Q: What does r2SCAN ΔSCF on r2SCAN+rVV10 geometries give for a surface Si atom (bonded to 3 N and H; 0.3 Å below the adsorbate-free surface's top heavy atom) beside intact adsorbed GeH4 on adsorbate-free β-Si3N4(0001) (areal coverage of 0.67 per square nanometer) (remark: its lab check passed, but had no case like this; the surface is metastable, as it has a lower form; at best metastable, as a reacted form is lower)?
A: The EB(Si 2p3/2) (adsorbate-free surface E_vac = 0, calibrated to one experimental line) is 106.87 eV, the ΔEB(Si 2p3/2) relative to the substrate line is 0.07 eV, the Si 2p3/2 core-level shift excluding final-state screening, relative to the same line of the substrate is 0.17 eV and the final-state contribution to the Si 2p3/2 core-level shift relative to the substrate peak is -0.10 eV.